formula & case & functional & remark & transition level above valence band of amorphous InGaZnO4 (+2/0) [eV] \\
\hline
O vacancy decorated with 2 H atoms near the amorphous Al$_{2}$O$_{3}$/amorphous InGaZnO$_{4}$ interface & 1.4 Å into the amorphous Al2O3 from interface 2 & HSE06 & one site in one model; one charge is only metastable; this method missed its lab check & 3.87 \\